Simulation summary

beta-BaZn<sub>2</sub>As<sub>2</sub> (space group I4/mmm) by r²SCAN+rVV10 → density 6.13 g/cm³, energy above competing phases 27 meV/atom, cohesive energy 3.16 eV/atom
TiRu<sub>2</sub>OsAl<sub>2</sub> (space group Cmmm) by r²SCAN → density 9.96 g/cm³, energy above competing phases 20 meV/atom, cohesive energy 6.16 eV/atom, states at Fermi level 0.67 per eV per atom